## 1 ML H(fcc)/Ru(0001), surface Ru atom (bonded to 3 H and 9 Ru, and to Ga of the adsorbate; 0.1 Å above the adsorbate-free surface's top heavy atom) beside intact adsorbed GaCl3, coverage 0.99 per nm²
r²SCAN on r²SCAN+rVV10 geometries results
Ru Bader charge (ground state): 0.05 e
QTAIM charge of Ru in the presence of the core hole, including the hole's charge: -0.26 e

## an extra Ru atom in amorphous Ge2As3Se5, charge -1, mean over cells' lowest sites
r²SCAN results
remark: a learned potential made the glass; the guest binds to a flaw of the glass in some cells
Q_B(Ru): 0.24 e
total spin moment M_tot: 1 μ_B

## amorphous Al₂O₃ MIM capacitor with Ru(0001) electrodes, Ru atom (bonded to 1 O at 2.14 Å and 9 Ru at 2.58 to 2.81 Å; in the electrode's outer plane) in a stack
r²SCAN results
remark: one small model of the interface; the stack has a lower, rebuilt form
Ru Bader charge (ground state): 0.15 e

## β-Si3N4(0001) with 6.0 NH2 and 6.0 NH per nm², Ru atom (in a molecule with no bond to the surface; bonded to 10 C) of intact adsorbed Ru(EtCp)2, coverage 0.67 per nm²
r²SCAN on r²SCAN+rVV10 geometries results
Ru Bader charge (ground state): 0.59 e
QTAIM charge of Ru in the presence of the core hole, including the hole's charge: 0.37 e
increase in the adsorbate's Bader electron population with the core hole (an overestimate of the charge transfer): 0.06

## additional ruthenium atom in the amorphous GeO₂ matrix, charge +1, mean over cells
r²SCAN results
remark: a learned potential made the glass; an electronic state is unsure
Bader charge of Ru at the migration saddle point: 1.05 e
total spin moment at the transition state (TS) of the hop: 2 μ_B
closest-atom distance from Ru in the transition-state configuration for migration: 1.88 angstrom
strain energy of the glass at the transition state of migration: 6.38 eV

## Pt(111), with a quarter layer of O in fcc hollows (2×2), Ru atom (in C5H5Ru; bonded to 5 C, and to O and 2 Pt of the surface) of the adsorbed product of the step RuCp2 → Ru(C5H5)* + C5H5*, coverage 0.94 per nm²
r²SCAN on r²SCAN+rVV10 geometries results
remark: the program warned about the relaxation's electronic state; the product may have lower forms
Ru Bader charge (ground state): 0.86 e
QTAIM charge of Ru in the presence of the core hole, including the hole's charge: 0.52 e
increase in the adsorbate's Bader electron population with the core hole (an overestimate of the charge transfer): 1.15

## additional ruthenium atom in the amorphous ZrSiO₄ matrix, charge +1, mean over cells
r²SCAN results
remark: a learned potential made the glass
Bader charge of Ru at the migration saddle point: 0.77 e
total spin moment at the transition state (TS) of the hop: 1 μ_B
closest-atom distance from Ru in the transition-state configuration for migration: 1.96 angstrom
strain energy of the glass at the transition state of migration: 2.00 eV

## RhAl (rhodium aluminide) in Pm3̄m, No. 221, Ru incorporated on the Rh sublattice
r²SCAN results
net Bader charge of ruthenium: -2.42 e
atomic magnetic moment of ruthenium: 0 μ_B
relaxation volume: -0.5 Å³
shortest ruthenium-aluminum distance: 2.56 angstrom
shortest ruthenium-rhodium distance: 2.99 angstrom

## pristine palladium (111) substrate, Ru atom (bonded to 7 C, and to 3 Pd of the surface) of intact adsorbed Ru(EtCp)2, coverage 0.95 per nm²
r²SCAN on r²SCAN+rVV10 geometries results
remark: partly dissociated, with a bond stretched by over 18%
Ru Bader charge (ground state): 0.57 e
QTAIM charge of Ru in the presence of the core hole, including the hole's charge: 0.23 e
increase in the adsorbate's Bader electron population with the core hole (an overestimate of the charge transfer): 1.09